| compound | system | method | D(E) averaged from about 0.4 eV below to about 0.4 eV above EF [states/eV per atom] |
|---|---|---|---|
| CsCl-type RuSi | lead substituting for ruthenium, Pb doping level: 25% | DFT-LDA | 0.433 |